First-principles data

- SiO2(101) (α-cristobalite) with 2.4 trimethylsiloxy groups and 2.4 OH per nm², reaction O-H* + ZnEt2 → O-ZnEt* + C2H6 (first ligand exchange), 1.63 nm² cell: HSE06-D3(BJ)//r2SCAN+rVV10 with a CCSD(T) cluster correction (remark: r2SCAN+rVV10 missed its lab check on barriers) forward barrier from the adsorbed state 0.98 eV, E(TS) − E(separated reactants) 0.24 eV, ΔE‡_rev (adsorbed products → TS) 1.94 eV, overall energy barrier including desorption (largest rise from any state to a subsequent one) 0.98 eV